{"compound": "ScB12", "space_group": "Fm-3m", "method": "DFT-PBEsol", "magnetic moment [μB/atom]": 0.0}
{"compound": "Ta7Nb8IrC16", "space_group": "P-1", "method": "DFT-r2SCAN", "magnetic moment [μB/atom]": 0.0}
{"compound": "Ag6Au7", "space_group": "R-3m", "method": "r2SCAN+rVV10", "magnetic moment [μB/atom]": 0.0}
{"compound": "Ta2Fe3Ge", "space_group": "P6_3/mmc", "method": "r2SCAN+rVV10", "magnetic moment [μB/atom]": 0.0}